Calculated properties

1. Al₂CaHfO₆ in R32, at 5 GPa: CHGNet 0.3.0+D3(BJ) (machine-learned potential) volume 9.6 Å³/atom